Calculated properties

Experimentally, NaHSe (phase not stated) has a formation enthalpy of -27.8 kcal/mol (298 K). Within r2SCAN, NaHSe in C2, monoclinic is found to have a formation energy of -0.70 eV per atom.
BaPtTe in P63/mmc, hexagonal was studied in r2SCAN, where its formation energy equals -1.30 eV per atom.
Within rSCAN, NbAu2 in Cmcm, orthorhombic (remark: doubtful: it includes the strain energy of another functional's geometry) is found to have a formation energy of -0.10 eV per atom.
Within MACE-MPA-0 (machine-learned potential), Mg2ZnSSe2 in Cmc21, orthorhombic is found to have a formation energy of -1.11 eV per atom.
MgCu3In2 in P-3m1, trigonal was studied in MACE-MPA-0 (machine-learned potential), where its formation energy equals 0.00 eV per atom.
Within HSE06, Ba4N2HBr in R-3m, rhombohedral is found to have a formation energy of -0.91 eV per atom.
YPdZn in Cmcm, orthorhombic was studied in r2SCAN, where its formation energy equals -0.76 eV per atom.
Within PBEsol, BeCd2Zn2Te5 in Imm2, orthorhombic is found to have a formation energy of -0.35 eV per atom.
Within r2SCAN+D3(BJ)-ATM, CaCdSn2P4 in I-4 is found to have a formation energy of -0.35 eV per atom.
Within LDA, Rh5Au in P4/mmm, tetragonal is found to have a formation energy of 0.08 eV per atom.
SrNiCu2 in R3m, rhombohedral was studied in r2SCAN, where its formation energy equals -0.04 eV per atom.
HfGaAl in Imma was studied in r2SCAN, where its formation energy equals -0.49 eV per atom.
In3PSb2 in I-4m2, tetragonal was studied in vdW-DF-cx (remark: doubtful: it includes the strain energy of another functional's geometry), where its formation energy equals -0.07 eV per atom.
Within r2SCAN, Sr2PdAuN in P4/mmm is found to have a formation energy of -0.47 eV per atom.
Within PET-OMAD-S (machine-learned potential), AgTaCu2 in P-6m2 is found to have a formation energy of 0.17 eV per atom.
Ga3BP4 in Pmm2, orthorhombic was studied in r2SCAN, where its formation energy equals -0.39 eV per atom.
Within TM, ZrReSn2S8 in C2/m, monoclinic (remark: doubtful: it includes the strain energy of another functional's geometry) is found to have a formation energy of -0.69 eV per atom.
Within r2SCAN, PbSnO3 in Pnma, orthorhombic is found to have a formation energy of -1.58 eV per atom.
InCl2Br in Cm, monoclinic was studied in PET-OMat-S+D3(BJ) (machine-learned potential), where its formation energy equals -1.32 eV per atom.
Rb3Cr3Se5S in Cm, monoclinic was studied in HSE06, where its formation energy equals -1.07 eV per atom.
PbCd2ZnSe4 in Pm, monoclinic was studied in r2SCAN, where its formation energy equals -0.66 eV per atom.
Within MACE-MPA-0 (machine-learned potential), La3Zn2Sn2 in Immm is found to have a formation energy of -0.64 eV per atom.
Sc2PSe in P4/mmm, tetragonal was studied in PBEsol, where its formation energy equals -1.65 eV per atom.
BaIn2P2 in R-3m, rhombohedral was studied in vdW-DF-cx (remark: doubtful: it includes the strain energy of another functional's geometry), where its formation energy equals -0.60 eV per atom.
Within rev-vdW-DF2, Mg2Pt3As in R-3m, rhombohedral is found to have a formation energy of -0.58 eV per atom.
Cd3SeTe2 in Imm2 was studied in MS-B86bl, where its formation energy equals -0.49 eV per atom.
Ga4P3Sb in P3m1, trigonal was studied in PBEsol, where its formation energy equals -0.27 eV per atom.
Al4P3As in Amm2 was studied in r2SCAN, where its formation energy equals -0.71 eV per atom.
Ta3Cu2 in I4/mmm was studied in PET-OMat-S (machine-learned potential), where its formation energy equals 0.05 eV per atom.
SrCaMgAsSb in Cmc21, orthorhombic was studied in vdW-DF3-opt2, where its formation energy equals -1.06 eV per atom.
TaW3C2N2 in P3m1, trigonal was studied in PET-OMAD-S (machine-learned potential), where its formation energy equals -0.34 eV per atom.
GaAl5N4P2 in P3m1, trigonal was studied in HSE06 (remark: doubtful: it includes the strain energy of another functional's geometry), where its formation energy equals -0.89 eV per atom.